formula & symmetry & functional & remark & top zone-centre optical mode [cm^-1] \\
\hline
In1 O2 Rb1 & R3m, #160 & PBEsol & without LO-TO splitting & 464 \\
Rh7 Sn1 & Fm-3m, #225 & HSE06 & without LO-TO splitting & 259 \\
Al1 Bi1 Ga1 P1 & P-4m2, #115 & PET-OMAD-S (machine-learned potential) & without LO-TO splitting & 371 \\
Ag2CaSnSe4 & I-42m & SevenNet-l3i5 (machine-learned potential) & without LO-TO splitting & 209 \\